First-principles data

[transition-state theory on optB88-vdW//r2SCAN+rVV10 (no better than guessing on published processes)] bare Mo(110) vs. a-SiO₂ (4.1 OH/nm²), initial uptake of tricarbonyl(trimethylenemethane)ruthenium after the inhibitor butanal (100 Pa; a full layer wherever it stays), precursor at 10 Pa (remark: r2SCAN+rVV10 missed its lab check on sticking probabilities; first steps on ideal surfaces, not a film's selectivity; one patch of a glass that a learned potential made; the limits are for a further step that takes 1 s or no time; the reference surface relaxed to a lower form; the slab has a lower form; this approach missed its lab check on selectivity; uptake on Mo(110) may be too high): lower bound on the base-10 logarithm of the uptake rate on Mo(110) relative to SiO₂ at 250 °C = -28.5, lower bound on the base-10 logarithm of the uptake rate on Mo(110) relative to SiO₂ at 350 °C = -24.1, upper limit of the log10 uptake-rate ratio Mo(110)/SiO₂ at 250 °C = -26.2, upper limit of the log10 uptake-rate ratio Mo(110)/SiO₂ at 350 °C = -20.2